DFT results

r²SCAN gives tetragonal NbCoGa$_2$ in P4/mmm (-3% uniaxial strain along [100]) a V/N of 13.8 Å³ per atom.
PBEsol predicts that tetragonal YRh$_2$B$_2$C in I4/mmm has a bulk resistivity at room temperature of 16.8 micro-ohm cm.
r²SCAN gives trigonal HgCd$_3$Se$_3$Te in P3m1 (remark: without LO-TO splitting) a highest optical phonon frequency at Γ of 185 1/cm.
PBEsol predicts that rhombohedral YScO$_3$ in R3c (remark: without LO-TO splitting) has a highest optical phonon frequency at Γ of 640 1/cm.
PBEsol predicts that Ge2SnS2Te in P3m1 (remark: doubtful: it relaxed to a cell whose proportions differ from the given one's by over 8%) has a V/N of 23.0 Å³ per atom.
r2SCAN+D3(BJ) predicts that rhombohedral GeSn$_2$S$_6$ in R$\bar{3}$ (remark: without LO-TO splitting) has a highest optical phonon frequency at Γ of 363 1/cm.
GFN1-xTB (tight binding) predicts that trigonal AlB$_3$P$_2$As$_2$ in P3m1 has a V/N of 14.5 Å³ per atom.
PBEsol+D3(BJ) gives trigonal Ca$_2$MgO$_3$ in P$\bar{3}$m1 a calculated E$_g$^dir of 4.495 eV.
r2SCAN+SOC predicts that Y2PdAg in P4/mmm (+2% biaxial strain in the (110) plane) has a V/N of 23.1 Å³ per atom.
PBEsol gives LiZrPtTl in F-43m a wavenumber of the lowest-lying optical phonon at the Brillouin zone centre (negative if imaginary) of 129.5 1/cm, an average lattice thermal conductivity at room temperature of 5.950 W/(m K) and a mean phonon thermal conductivity κ$_{ph}$ at room temperature, excluding phonon-isotope scattering of 6.024 W/(m K).
PBEsol predicts that wurtzite CdO in P6$_3$mc (started as Cmc21) has an energy difference ΔE with respect to the wurtzite phase of 0.000 meV atom⁻¹.
r2SCAN+D3(BJ)-ATM gives Gd2S3-type Sc$_2$O$_3$ in Pnma a wavenumber of the lowest-lying optical phonon at the Brillouin zone centre (negative if imaginary) of 98.74 1/cm, a relative permittivity ε$_r$ (electronic contribution, averaged over directions) of 5.155 and an orientationally averaged refractive index in the long-wavelength limit of 2.270. In the lab, Sc2O3 (Ia-3) shows an electronic permittivity of 4 (from n squared) and a refractive index of 1.91.